Simulation summary

Q: What does MACE-MPA-0 (machine-learned potential) give for the (11-20) surface of KGeO6I [P312] (7.6 Å film)?
A: The surface energy is 0.72 J m-2.

Task: estimate the r2SCAN+D3(BJ) result for the (11-20) surface of corundum-type V2O3 [R-3c] (7.2 Å film) (remark: doubtful: it includes the strain energy of another functional's geometry).
Answer: surface energy 1.86 J m-2

Q: What does BEEF-vdW give for the (11-20) surface of NbCuSe2 [P63mc] (3.5 Å film) (remark: doubtful: it includes the strain energy of another functional's geometry)?
A: The surface energy is 0.81 J m-2.

Q: What does MACE-MPA-0 (machine-learned potential) give for the (1 0 0) surface of SnRh<sub>2</sub>Y [I4/mmm] (thickness t = 6.7 Å) (remark: doubtful)?
A: The surface energy is 1.01 J m-2.